Formula	Space group	Case	Theory	Result
Cu2Ge	P4/nmm, tetragonal	-	PET-OMAD-S (machine-learned potential)	volume 13.3 Å³/atom
PbSnTe2	Amm2	sheet, 3 layers	r2SCAN+rVV10	mean electron effective mass 0.12 m_e
(001) Ta5WMo6 surface	Immm, orthorhombic	film 13.5 angstroms in thickness	EAM (force field)	surface energy 2.17 J/m2
(100) ScSeS surface	P-1, triclinic	film 14.9 angstroms in thickness	DFT (r2SCAN)	surface energy 0.70 J/m2